Formula, System, Theory, Remark, Result
amorphous oxide with a metal composition of In:Ga:Zn = 1:1:4, "O atom (bonded to 1 Ga and 3 Zn; 3.09 Å from the defect) at an O vacancy holding two H (charge +2; as one H on metal and a hydroxyl; the missing O was bonded to 1 In, 1 Ga and 2 Zn; nearest metals Ga at 1.9 Å, Zn at 2.0 Å, In at 2.6 Å, Ga at 3.3 Å and Zn at 3.5 Å)", HSE06 on r2SCAN geometries, such values missed their lab check; a learned potential made the glass; the structure isn't a minimum in HSE06, C_Q(¹⁷O) 3.29 MHz
amorphous Ga-Zn mixed oxide with a molar Ga-to-Zn ratio of 5:1, "O atom (bonded to 2 Ga and 1 Zn; 3.10 Å from the defect) at an O vacancy (charge 0; the missing O was bonded to 3 Ga; nearest metals Ga at 1.5 Å, Ga at 1.6 Å, Ga at 2.8 Å, Ga at 3.1 Å and Ga at 3.7 Å)", r²SCAN, such values missed their lab check; a learned potential made the glass, C_Q(¹⁷O) 4.49 MHz; electric field gradient asymmetry parameter 0.41
amorphous oxide with a metal composition of In:Ga:Zn = 10:1:1, "O atom (bonded to 3 In and 1 Ga; 2.95 Å from the defect) at an O vacancy (charge +2; the missing O was bonded to 3 In and 1 Ga; nearest metals Ga at 2.2 Å, In at 2.3 Å, In at 2.8 Å and Ga at 3.9 Å)", LAK on r2SCAN geometries, such values missed their lab check; a learned potential made the glass; includes a lasting rearrangement of the glass, C_Q(¹⁷O) -1.85 MHz
amorphous oxide with a metal composition of In:Ga:Zn = 1:4:1, "O atom (bonded to 1 In, 2 Ga and 1 Zn; 2.82 Å from the defect) at interstitial H (charge -1; as H on metal; nearest metals Ga at 1.6 Å, Ga at 2.1 Å, In at 3.1 Å, Ga at 3.3 Å and Ga at 3.4 Å)", LAK on r2SCAN geometries, "such values missed their lab check; a learned potential made the glass; usually not the lowest form at this charge; includes a lasting rearrangement of the glass; the sign means little, as η is near 1", C_Q(¹⁷O) 1.15 MHz
amorphous In-Ga mixed oxide with a molar In-to-Ga ratio of 2:1, "O atom (bonded to 3 In and 1 Ga; 3.09 Å from the defect) at an O vacancy holding one H (charge +1; as H on metal; the missing O was bonded to 4 In; nearest metals In at 2.0 Å, In at 2.2 Å, In at 2.3 Å, In at 2.6 Å and In at 3.6 Å)", LAK on r2SCAN geometries, such values missed their lab check; a learned potential made the glass, C_Q(¹⁷O) 1.49 MHz
amorphous Ga-Zn oxide (Ga:Zn = 1:2), "O atom (bonded to 1 Ga and 3 Zn; to 1 Ga and 2 Zn without the defect; 2.78 Å from the defect) at interstitial H (charge -1; as H on metal; nearest metals Ga at 1.7 Å, Zn at 1.7 Å, Ga at 2.6 Å, Zn at 2.9 Å and Zn at 3.3 Å)", HSE06 on r2SCAN geometries, such values missed their lab check; a learned potential made the glass; usually not the lowest form at this charge, C_Q(¹⁷O) 3.84 MHz
In₂O₃ with an amorphous structure, "O atom (bonded to 4 In; 3.83 Å from the defect) at interstitial H (charge +1; as a hydroxyl; nearest metals In at 2.5 Å, In at 2.6 Å, In at 2.6 Å, In at 3.0 Å and In at 3.4 Å)", r²SCAN, "such values missed their lab check; a learned potential made the glass; the sign means little, as η is near 1", C_Q(¹⁷O) -2.48 MHz; electric field gradient asymmetry parameter 0.91
Ga₂O₃ with an amorphous structure, "O atom (bonded to 3 Ga at 1.84 to 1.99 Å) (the higher in coupling of 2 such), quenched structure 8, no defects", LAK on r2SCAN geometries, such values missed their lab check; a learned potential made the glass, C_Q(¹⁷O) 5.50 MHz
amorphous In-Ga-Zn oxide (In:Ga:Zn = 2:1:3), "O atom (bonded to 4 Zn; 2.51 Å from the defect) at interstitial H (charge +1; as a hydroxyl; nearest metals In at 2.5 Å, Zn at 2.6 Å, In at 2.6 Å, Zn at 2.7 Å and Zn at 2.8 Å)", HSE06 on r2SCAN geometries, such values missed their lab check; a learned potential made the glass, C_Q(¹⁷O) -2.28 MHz
amorphous In-Ga oxide (In:Ga = 3:1), "O atom (bonded to 4 In; 3.20 Å from the defect) at an O vacancy holding two H (charge +2; as one H on metal and a hydroxyl; the missing O was bonded to 4 In; nearest metals In at 2.2 Å, In at 2.2 Å, In at 2.2 Å, In at 2.7 Å and In at 3.8 Å)", HSE06 on r2SCAN geometries, such values missed their lab check; a learned potential made the glass, C_Q(¹⁷O) -2.57 MHz
amorphous In-Ga mixed oxide with a molar In-to-Ga ratio of 1:1, "O atom (bonded to 2 In and 1 Ga; to 1 In and 2 Ga without the defect; 3.84 Å from the defect) at an O vacancy holding one H (charge -1; as H on metal; the missing O was bonded to 3 In and 1 Ga; nearest metals Ga at 1.9 Å, In at 2.4 Å, In at 2.6 Å, In at 2.7 Å and In at 3.1 Å)", LAK on r2SCAN geometries, "such values missed their lab check; a learned potential made the glass; it may ionize in a larger cell; metals trap two of the electrons, and in HSE06 such forms are almost never as stable as charge +1; includes a lasting rearrangement of the glass", C_Q(¹⁷O) 4.60 MHz
amorphous oxide with a metal composition of In:Ga:Zn = 3:2:1, "O atom (bonded to 2 In, 1 Ga and 1 Zn; 3.52 Å from the defect) at interstitial H (charge +1; as a hydroxyl; nearest metals In at 2.5 Å, Zn at 2.5 Å, Zn at 2.8 Å, In at 2.9 Å and In at 3.0 Å)", LAK on r2SCAN geometries, such values missed their lab check; a learned potential made the glass, C_Q(¹⁷O) 1.53 MHz
amorphous oxide with a metal composition of In:Ga:Zn = 2:3:1, "O atom (bonded to 2 In and 1 Ga; 2.46 Å from the defect) at an O vacancy holding one H (charge -1; as H on metal; the missing O was bonded to 3 In and 1 Ga; nearest metals Ga at 2.0 Å, In at 2.3 Å, In at 2.3 Å, In at 2.4 Å and Ga at 2.8 Å)", LAK on r2SCAN geometries, "such values missed their lab check; a learned potential made the glass; it may ionize in a larger cell; metals trap two of the electrons, and in HSE06 such forms are almost never as stable as charge +1; includes a lasting rearrangement of the glass; the sign means little, as η is near 1", C_Q(¹⁷O) 2.00 MHz
amorphous oxide with a metal composition of In:Ga:Zn = 2:1:2, "O atom (bonded to 2 In and 2 Zn; 3.71 Å from the defect) at an O vacancy holding one H (charge -1; as H on metal; the missing O was bonded to 1 Ga and 3 Zn; nearest metals Zn at 1.7 Å, Ga at 2.1 Å, Zn at 2.5 Å, Zn at 2.8 Å and In at 2.8 Å)", r²SCAN, "such values missed their lab check; a learned potential made the glass; it may ionize in a larger cell; metals trap two of the electrons, and in HSE06 such forms are almost never as stable as charge +1", C_Q(¹⁷O) 1.27 MHz; electric field gradient asymmetry parameter 0.39
amorphous oxide with a metal composition of In:Ga:Zn = 4:1:1, "O atom (bonded to 4 In at 2.14 to 2.25 Å), quenched structure 6, no defects", LAK on r2SCAN geometries, such values missed their lab check; a learned potential made the glass, C_Q(¹⁷O) 1.69 MHz
amorphous In-Ga oxide (In:Ga = 1:5), "O atom (bonded to 3 Ga; 3.84 Å from the defect) at an O vacancy (charge 0; the missing O was bonded to 1 In and 2 Ga; nearest metals Ga at 1.5 Å, In at 1.8 Å, Ga at 2.3 Å, Ga at 3.2 Å and Ga at 3.4 Å)", r²SCAN, such values missed their lab check; a learned potential made the glass, C_Q(¹⁷O) 6.63 MHz; electric field gradient asymmetry parameter 0.35
amorphous In-Zn mixed oxide with a molar In-to-Zn ratio of 2:1, "O atom (bonded to 4 In at 2.14 to 2.33 Å), quenched structure 7, no defects", LAK on r2SCAN geometries, such values missed their lab check; a learned potential made the glass, C_Q(¹⁷O) -1.53 MHz
amorphous Ga-Zn oxide (Ga:Zn = 2:1), "O atom (bonded to 2 Ga and 1 Zn; 3.49 Å from the defect) at interstitial H (charge +1; as a hydroxyl; nearest metals Zn at 2.4 Å, Zn at 2.5 Å, Ga at 2.6 Å, Zn at 2.7 Å and Ga at 3.0 Å)", r²SCAN, such values missed their lab check; a learned potential made the glass; includes a lasting rearrangement of the glass, C_Q(¹⁷O) 5.57 MHz; electric field gradient asymmetry parameter 0.60
amorphous oxide with a metal composition of In:Ga:Zn = 1:3:2, "O atom (bonded to 2 In, 1 Ga and 1 Zn; 2.67 Å from the defect) at an O vacancy holding one H (charge -1; as H on metal; the missing O was bonded to 2 In, 1 Ga and 1 Zn; nearest metals Ga at 2.1 Å, In at 2.2 Å, Zn at 2.2 Å, In at 2.4 Å and Zn at 3.2 Å)", HSE06 on r2SCAN geometries, "such values missed their lab check; a learned potential made the glass; it may ionize in a larger cell; metals trap two of the electrons, and in HSE06 such forms are almost never as stable as charge +1", C_Q(¹⁷O) 2.89 MHz
amorphous Ga-Zn oxide (Ga:Zn = 1:5), "O atom (bonded to 4 Zn at 1.96 to 2.05 Å) (the higher in coupling of 2 such), defect-free, quenched sample 6", r2SCAN with semicore states, such values missed their lab check; a learned potential made the glass, C_Q(¹⁷O) -2.00 MHz
amorphous oxide with a metal composition of In:Ga:Zn = 3:1:1, "O atom (bonded to 3 In; 3.68 Å from the defect) at interstitial H (charge -1; as a hydroxyl; nearest metals Zn at 2.4 Å, In at 2.6 Å, Ga at 2.6 Å, In at 2.7 Å and In at 2.9 Å)", LAK on r2SCAN geometries, "such values missed their lab check; a learned potential made the glass; metals trap two of the electrons, and in HSE06 such forms are almost never as stable as charge +1; includes a lasting rearrangement of the glass", C_Q(¹⁷O) 4.23 MHz
amorphous Ga-Zn mixed oxide with a molar Ga-to-Zn ratio of 1:1, "O atom (bonded to 1 Ga and 2 Zn at 1.79 to 1.99 Å), quenched structure 3, no defects", LAK on r2SCAN geometries, such values missed their lab check; a learned potential made the glass, C_Q(¹⁷O) 3.37 MHz
amorphous In-Zn mixed oxide with a molar In-to-Zn ratio of 1:3, "O atom (bonded to 3 In and 1 Zn at 2.10 to 2.26 Å), quenched structure 5, no defects", r2SCAN with semicore states, such values missed their lab check; a learned potential made the glass, C_Q(¹⁷O) -2.05 MHz
amorphous In-Ga mixed oxide with a molar In-to-Ga ratio of 1:2, "O atom (bonded to 2 In and 2 Ga; 3.86 Å from the defect) at an O vacancy (charge +2; the missing O was bonded to 1 In and 2 Ga; nearest metals Ga at 1.7 Å, Ga at 2.0 Å, In at 2.5 Å, Ga at 3.0 Å and Ga at 3.0 Å)", r²SCAN, "such values missed their lab check; a learned potential made the glass; the sign means little, as η is near 1", C_Q(¹⁷O) 3.51 MHz; electric field gradient asymmetry parameter 0.92